DFT results

When Se-substituted InSb (F-43m, 6.25% Se occupancy on the Sb site, 9.0×10²⁰ cm⁻³) (periodic dopant array, charge state q = 0, cell fixed to the undoped r2SCAN+rVV10 lattice, no SOC) is calculated with r²SCAN (remark: the same calculation in HSE06 missed its lab check; the sampled k-points may miss some valleys), the rise of the absorption edge (undoped host with as many electrons in jellium) is 1.145 eV, the optical effective mass (undoped host with as many electrons in jellium) is 0.204 m_e and the unscreened plasma energy (undoped host with as many electrons in jellium) is 2.47 eV.

When MgZnO2 in space group Pmc2₁ doped to 2.6×10²¹ cm⁻³ with Ce on the Mg sublattice (12.5% of sites) (chemically ordered alloy, periodic neutral impurities, r2SCAN lattice of the undoped host, spin-orbit coupling neglected) is calculated with TASK on r²SCAN geometries (remark: the same calculation in HSE06 missed its lab check), the rise of the absorption edge (undoped host with as many electrons in rigid bands) is 1.508 eV, the optical effective mass (undoped host with as many electrons in rigid bands) is 0.599 m_e and the unscreened plasma energy (undoped host with as many electrons in rigid bands) is 2.47 eV.